Calculated properties

LAK on r2SCAN geometries predicts that a Ga atom (bonded to 5 O at 1.85 to 1.98 Å) in amorphous mixed oxide of indium, gallium and zinc in the atomic proportions 1:2:1 (undefected host, quenched structure no. 3) (remark: such values missed their lab check; a learned potential made the glass; the sign means little, as η is near 1) has a quadrupole coupling C_Q of ⁷¹Ga of 12.5 MHz.
LAK + defect scattering theory predicts that Ni replacing Ti (NiTi) in orthorhombic Si₂Ti [Fddd, no. 70] (a < b < c) (remark: not checked against measurements) has a residual resistivity in the dilute limit (averaged over directions) of 40.5 μΩ cm per at.%.
DFT (r2SCAN) gives an interstitial O2 molecule in amorphous In-Ga oxide (In:Ga = 1:1) (at a site beside a void where it rests at charge 0 as a triplet O2 molecule, with O bonded to no metal, and O bonded to no metal, Fermi level at the conduction band minimum, against O2 gas) (remark: a learned potential made the glass; not checked against measurements, and a related check on crystals missed; without dispersion; one site in one model) a formation energy (charge 0) of 0.79 eV, a formation energy (charge -1) of 0.48 eV and a formation energy (charge -2) of 0.20 eV.
r2SCAN with HSE06 band edges predicts that the C interstitial (Cᵢ) in zincblende AlP (remark: a lower state may be missing; such peaks were too low in GaN) has an emission peak if radiative (electron capture at charge +1) of 1.08 eV.
PBEsol on HSE06 geometries gives C replacing O (CO) in monoclinic Ga₂O₃ (charge +3, spin 1/2, on the O site with 3 Ga at a mean 1.91 Å, about C1 symmetry, nucleus: Ga with 4 O at 1.79 to 1.94 Å, 2.67 Å from the atom with the most spin) (remark: this charge is never the stable one) a quadrupole coupling eQVzz/h of ⁶⁹Ga of 35.9 MHz and a net spin on the atom (in its Voronoi cell) of 0.009 electrons.
harmonic transition-state theory on RPBE//rev-vdW-DF2 gives the reaction AlH3(N(CH3)3)* → AlH3* + N(CH3)3* on Al-terminated γ-TiAl(110) a log10 of the forward rate constant in s⁻¹ (200 °C) of 4.8, a log10 of the forward rate constant in s⁻¹ (300 °C) of 6.3, a log10 of the forward rate constant in s⁻¹ (400 °C) of 7.3, a log10 of the backward rate constant in s⁻¹ (300 °C, per site at unit coverages) of 7.4 and a log10 of the reaction probability per collision from the gas (300 °C) of -2.9.
DFT-PBEsol gives S at the (10-11)[1-210] symmetric tilt grain boundary in hcp Ru (one solute atom per 0.66 nm²) (remark: only its sign in r2SCAN was checked against measurements) a Rice-Wang change in the work of separation per solute atom (negative if embrittling) (solute left where the cleavage finds it) of -2.38 eV.
DFT (r2SCAN) gives Ir (fcc) sigma-9 (221)[11̄0] symmetric tilt boundary containing Al (lowest-energy site, one solute atom per 0.89 nm²) a shortest Al-Ir distance from the solute of 2.62 Å, a Bader charge of the Al solute of 2.32 e and a Voronoi volume of the Al solute of 14.2 Å³.